DFT results

LiYZnN2 [P3m1, no. 156] was studied in r2SCAN, where its electronic permittivity by r2SCAN equals 6.85.
KAsSe2 [P-1, no. 2] was studied in r2SCAN, where its electronic permittivity by r2SCAN equals 6.29.
Within r2SCAN, BeWN2 [P63mc, no. 186] is found to have an electronic permittivity by r2SCAN of 10.28.
Within r2SCAN, Ga6S7 [P3m1] is found to have an electronic permittivity by r2SCAN of 5.19.
Within r2SCAN, Ba2SrWO6 [R-3, no. 148] is found to have an electronic permittivity by r2SCAN of 4.12.
Lu2InGa3O9 [P63cm, no. 185] was studied in r2SCAN, where its electronic permittivity by r2SCAN equals 4.02.
Within r2SCAN, SrSi6N8 [Imm2] is found to have an electronic permittivity by r2SCAN of 4.30.
Within r2SCAN, CaBeC [Pnma] is found to have an electronic permittivity by r2SCAN of 9.73.